MoReS<sub>3</sub>Te (#156) by HSE06+D3(BJ) → formation energy per atom -0.60 eV atom⁻¹
Ti<sub>4</sub>NbV<sub>3</sub>Si<sub>4</sub> (#121) by GGA-PBEsol → formation energy per atom -0.69 eV atom⁻¹
ordered Cd<sub>0.5</sub>Zn<sub>0.5</sub>S<sub>0.875</sub>Se<sub>0.125</sub> (#156) by r²SCAN+SOC → formation energy per atom -0.86 eV atom⁻¹
barium bromide iodide (#62) by GGA-PBEsol → formation energy per atom -2.26 eV atom⁻¹